rev-vdW-DF2 predicts that the reaction Ir(C2H4)2(acac)* → Ir(CH3C(O)CC(CH3)O)(C2H4)2* + H* on Ir(211) precovered with 2.2 Si per nm² (1.82 nm² cell, acac: acetylacetonate) (remark: this method missed its lab check on clean surfaces' barriers; the clean surface's value is doubtful; it binds differently on the clean surface) has a transition-state energy relative to that on the clean surface, both referenced to the gas phase of -0.65 eV.

RPBE//rev-vdW-DF2 gives the dissociation of adsorbed MoBr4 into adsorbed MoBr3 and Br on Al-precovered Mo(110) (14.3 Al atoms per nm²) (1.12 nm² surface supercell) (remark: the clean surface's value is doubtful) a transition-state energy relative to that on the clean surface, both referenced to the gas phase of 2.16 eV.

rev-vdW-DF2 gives the reaction NiCp2* → Ni(Cp)* + (Cp)* on Ni/Si-terminated NiSi(111) precovered with 5.2 CH3 per nm² (1.54 nm² cell) (remark: this method missed its lab check on clean surfaces' barriers; a lower path, on which other bonds change too, may exist; DFT didn't follow the whole path; the saddle is mainly another motion than the bond's breaking; the clean surface's value is doubtful) a transition-state energy relative to that on the clean surface, both referenced to the gas phase of 1.80 eV.

RPBE//rev-vdW-DF2 gives N2H4* → NH2NH* + H*, Ru(0001), 3.1 Me-amd nm⁻² precoverage (1.59 nm² cell, Me-amd: N,N'-dimethylacetamidinate) (remark: the clean surface's cell may differ in width) a transition-state energy relative to that on the clean surface, both referenced to the gas phase of 1.40 eV.

rev-vdW-DF2 gives Si3H8* → SiH3SiHSiH3* + H* on Cl-precovered Co/Si-terminated CoSi(100) (8.5 Cl/nm²) (1.17 nm² surface supercell) (remark: this method missed its lab check on clean surfaces' barriers; the surface itself rearranges; the layer rearranges into a higher form than its reference, and a lower one may exist; the barrier may be too low, as DFT didn't follow the whole path; it binds differently on the clean surface; the clean surface's value is doubtful) a transition-state energy relative to that on the clean surface, both referenced to the gas phase of 4.14 eV.

r2SCAN+rVV10//rev-vdW-DF2 predicts that the reaction Rh(C2H4)2(acac)* → Rh(C2H4)2* + acac* on Rh(111) precovered with 6.4 CH3 per nm² (1.57 nm² cell, acac: acetylacetonate) (remark: the same calculation in rev-vdW-DF2 missed its lab check on clean surfaces' barriers; the barrier may be too high, as the path starts above the reactants' lowest state; the saddle is mainly another motion than the bond's breaking; the slab's lower magnetic state isn't used; it binds differently on the clean surface) has a transition-state energy relative to that on the clean surface, both referenced to the gas phase of 2.93 eV.

RPBE//rev-vdW-DF2 gives the dissociation of adsorbed SiHCl3 into adsorbed SiHCl2 and adsorbed Cl on the Si-terminated (011) surface of IrSi (b < a < c setting) precovered with 7.6 Si per nm² (1.57 nm² surface supercell) (remark: the clean surface's value is doubtful; the saddle is mainly another motion than the bond's breaking) a transition-state energy relative to that on the clean surface, both referenced to the gas phase of 0.38 eV.

r2SCAN+rVV10//rev-vdW-DF2 predicts that the reaction Ru(acac)2(CO)2* → Ru(CH3C(O)CC(CH3)O)(acac)(CO)2* + H* on Al-terminated RuAl(100) precovered with 22.3 Ru per nm² (1.61 nm² cell, acac: acetylacetonate) (remark: the same calculation in rev-vdW-DF2 missed its lab check on clean surfaces' barriers; the program warned about an electronic state; the search may have missed a lower arrangement of the layer; the clean surface was searched harder than the layer; it binds differently on the clean surface) has a transition-state energy relative to that on the clean surface, both referenced to the gas phase of -1.58 eV.

optB88-vdW//rev-vdW-DF2 gives the reaction SiH2Cl2* → SiH2Cl* + Cl* on Si-terminated CoSi2(111) precovered with 9.0 Cl per nm² (1.12 nm² cell) (remark: the same calculation in rev-vdW-DF2 missed its lab check on clean surfaces' barriers; the barrier may be too high, as the path starts above the reactants' lowest state; may include a further rebuilding of the surface; the clean surface was searched harder than the layer; it binds differently on the clean surface) a transition-state energy relative to that on the clean surface, both referenced to the gas phase of 2.81 eV.

RPBE//rev-vdW-DF2 predicts that the reaction Al(CH3)2Cl* → Al(CH3)2* + Cl* on Al-terminated Al3Ti(110) precovered with 6.4 I per nm² (1.4 nm² cell) (remark: the layer has a lower arrangement that the search missed; the saddle has no imaginary mode on a rigid slab; the surface itself rearranges; counts from the reactant's rearranged layer; the top may be too high, as its layer is in a higher form than the reactant's; it binds differently on the clean surface; the clean surface's value is doubtful) has a transition-state energy relative to that on the clean surface, both referenced to the gas phase of 1.75 eV.

rev-vdW-DF2 gives the reaction SiH2Cl2* → SiH2Cl* + Cl* on Si-terminated PtSi(011) (axes b < a < c) precovered with 5.1 F per nm² (1.58 nm² cell) (remark: this method missed its lab check on clean surfaces' barriers; it binds differently on the clean surface) a transition-state energy relative to that on the clean surface, both referenced to the gas phase of 1.36 eV.

rev-vdW-DF2 predicts that the surface reaction SiH3CH3* → SiH2CH3* + H* on silicon-terminated tetragonal MoSi2(112) precovered with 4.0 N(CH3)2/nm² (1.24 nm² surface supercell) (remark: this method missed its lab check on clean surfaces' barriers; the barrier may be too high, as the path starts above the reactants' lowest state; the saddle has no imaginary mode on a rigid slab; the barrier may be too low, as DFT didn't follow the whole path; it binds differently on the clean surface) has a transition-state energy relative to that on the clean surface, both referenced to the gas phase of 0.69 eV.

RPBE//rev-vdW-DF2 predicts that the decomposition of NbF5* to NbF4* + F* over silicon-terminated NbSi2(10-12) with preadsorbed iodine (5.2 atoms/nm²) (1.53 nm² surface supercell) (remark: the saddle is mainly another motion than the bond's breaking; it binds differently on the clean surface) has a transition-state energy relative to that on the clean surface, both referenced to the gas phase of -0.30 eV.

optB88-vdW//rev-vdW-DF2 gives the reaction H2* + Cl* → HCl* + H* on Si-terminated tetragonal WSi2(112) precovered with 8.0 Cl per nm² (1.24 nm² surface supercell) (remark: the same calculation in rev-vdW-DF2 missed its lab check on clean surfaces' barriers; the layer has a lower arrangement that the search missed; the barrier may be too high, as the path starts above the reactants' lowest state; the surface itself rearranges; may include a further rebuilding of the surface; DFT didn't follow the whole path) a transition-state energy relative to that on the clean surface, both referenced to the gas phase of 1.14 eV.

RPBE//rev-vdW-DF2 predicts that F elimination from adsorbed MoF5 to adsorbed MoF4 on Si-terminated Mo3Si(110) already carrying 14.8 F/nm² (1.35 nm² surface supercell) (remark: the layer has a lower arrangement that the search missed; the surface itself rearranges; the layer rearranges into a higher form than its reference, and a lower one may exist; may include a further rebuilding of the surface; only an estimate, as no saddle converged; it binds differently on the clean surface) has a transition-state energy relative to that on the clean surface, both referenced to the gas phase of 4.13 eV.

r2SCAN+rVV10//rev-vdW-DF2 predicts that the reaction Ni(iPr-amd)2* → Ni(iPr-amd)* + iPr-amd* on Al/Ni-terminated NiAl(110) precovered with 21.9 Ni per nm² (1.64 nm² cell, iPr-amd: N,N'-diisopropylacetamidinate) (remark: the same calculation in rev-vdW-DF2 missed its lab check on clean surfaces' barriers; the barrier may be far too high, as the path may not begin at the reactant's lowest pose; the surface itself rearranges; may include the slab's own magnetism; the program warned about an electronic state; the clean surface was searched harder than the layer; it binds differently on the clean surface) has a transition-state energy relative to that on the clean surface, both referenced to the gas phase of -2.41 eV.

rev-vdW-DF2 predicts that the reaction Cu(Me-amd)* → Cu* + Me-amd* on Al-terminated θ-CuAl2(001) precovered with 6.2 C2H5 per nm² (1.46 nm² cell, Me-amd: N,N'-dimethylacetamidinate) (remark: this method missed its lab check on clean surfaces' barriers; the layer has a lower arrangement that the search missed; the barrier may be far too high, as the path may not begin at the reactant's lowest pose; the saddle has no imaginary mode on a rigid slab; the surface itself rearranges; the clean surface was searched harder than the layer) has a transition-state energy relative to that on the clean surface, both referenced to the gas phase of 2.01 eV.

RPBE//rev-vdW-DF2 predicts that AlH(CH3)2* → AlH(CH3)* + CH3* on Br-precovered, Al-terminated Al3Ta(110) (7.2 Br/nm²) (1.4 nm² surface supercell) (remark: the layer has a lower arrangement that the search missed; the surface itself rearranges; counts from the reactant's rearranged layer; the top may be too high, as its layer is in a higher form than the reactant's; may include a further rebuilding of the surface; it binds differently on the clean surface) has a transition-state energy relative to that on the clean surface, both referenced to the gas phase of 1.21 eV.